HSE predicts that a defect pair of a Sc substitutional on Hf and a Sn substitutional on Hf in monoclinic hafnium oxide (charge 0, spin 1/2, about C1 symmetry, nucleus: Hf with 7 O at 2.03 to 2.21 Å, 2.14 Å from the atom with the most spin) (remark: the isotropic part lacks core polarization) has an isotropic ¹⁷⁷Hf hyperfine coupling a of -18.8 MHz and an axial ¹⁷⁷Hf hyperfine coupling b (A∥ = a + 2b) of -0.80 MHz.
PBEsol on HSE06 geometries predicts that La on Zr's site next to W on Hf's site in HfZrO4 (space group Pc) (polar orthorhombic phase, Hf and Zr in alternate (001) planes, charge 0, spin 1/2, about C1 symmetry, nucleus: Hf with 7 O at 2.04 to 2.25 Å, 3.84 Å from the atom with the most spin) (remark: hardly checked against measurements for such a metal; the isotropic part lacks core polarization) has an isotropic ¹⁷⁷Hf hyperfine coupling a of 4.83 MHz and an axial ¹⁷⁷Hf hyperfine coupling b (A∥ = a + 2b) of 0.53 MHz.
r²SCAN on HSE06 geometries predicts that a Cu substitutional on Hf in hafnium silicate (space group I41/amd) (charge 0, spin 3/2, about Cs symmetry, nucleus: Hf with 8 O at 2.08 to 2.27 Å, 3.85 Å from the atom with the most spin) (remark: hardly checked against measurements for such a metal; a lower, rearranged state exists; the ground state is unsure; the isotropic part lacks core polarization) has an isotropic ¹⁷⁷Hf hyperfine coupling a of -5.59 MHz and an axial ¹⁷⁷Hf hyperfine coupling b (A∥ = a + 2b) of -0.19 MHz.